Simulation summary

crystal  space group  system  theory  result
PdAuPb  Cmcm  (130) surface  r2SCAN meta-GGA  surface formation energy 0.60 J m⁻²
nickel silicide Ni5Si  Cmmm, no. 65  -  r2SCAN meta-GGA  magnetic moment per atom 0.32 μ_B/atom
half-Heusler MnPtSn  F-43m, no. 216  (111) surface plane  r2SCAN meta-GGA  surface formation energy 1.04 J m⁻²
InSn16(BF4)7F28  Cm, no. 8  -  r2SCAN+rVV10  theoretical Eg 3.97 eV